DFT results

| compound | symmetry | case | theory | remark | result |
|---|---|---|---|---|---|
| BeAl2Te2Se2 | P1 | - | r2SCAN+rVV10 | - | mean atomic volume 25.3 Å³ per atom |
| magnesium zinc cadmium oxide (Mg2ZnCd3O6) | P1 | - | DFT (r2SCAN) | doubtful | average ε_∞ 4.316; long-wavelength refractive index n_∞ averaged over polarisation directions 2.078 |
| CsTlLi2Sn2S4 | Cm | - | MACE-MPA-0 (machine-learned potential) | - | mean atomic volume 29.7 Å³ per atom |
| zinc tin trioxide | Amm2 | - | DFT (LDA) | - | lowest optical-branch frequency at the BZ center (negative for an imaginary mode) -27.98 cm⁻¹ |
| tin tantalum germanide (SnTaGe2) | P3m1 | - | AM05 | - | calculated E_g 0.00 eV |
| Sr3Ga3Ge2SbO14 | P321 | - | SOGGA | - | hole effective mass (harmonic mean over directions) 4.759 mₑ |
| Mg2Sn2Se3Te | Cm | under biaxial strain of -3% in the (100) plane | DFT-PBEsol | - | elastic strain energy 10.97 meV per atom; ⟨σ_∥⟩ (tension positive) -2.439 GPa |
| intermetallic ZrVIr | Imma | - | PET-OMat-S (machine-learned potential) | - | mean atomic volume 16.6 Å³ per atom |
| MgLu2SiO6 | R-3 | - | DFT-PBEsol | - | lowest optical-branch frequency at the BZ center (negative for an imaginary mode) 90.77 cm⁻¹; average ε_∞ 4.189; long-wavelength refractive index n_∞ averaged over polarisation directions 2.047 |
| FeInAl2 | I4/mmm | - | DFT-PBEsol | - | DOS near E_F (about ±0.2 eV) 0.673 states/eV per atom; mean magnitude of the group velocity on the Fermi surface 2.862 10⁵ m/s; degree of spin polarisation around E_F -36.92 %; Voigt–Reuss–Hill shear modulus 39.37 GPa; Young's modulus (Voigt–Reuss–Hill average) 106.4 GPa; elastic constant C11 159.3 GPa |
| intermetallic Hf2TiZr6Ag3 | Cmmm | under biaxial strain of +1.5% in the (001) plane | SevenNet-l3i5 (machine-learned potential) | - | lowest optical-branch frequency at the BZ center (negative for an imaginary mode) 65.33 cm⁻¹ |
| LaRu2BGe2 | P4/mmm | - | hybrid DFT (HSE06) | doubtful: it includes the strain energy of another functional's geometry | E_form -0.70 eV atom⁻¹ |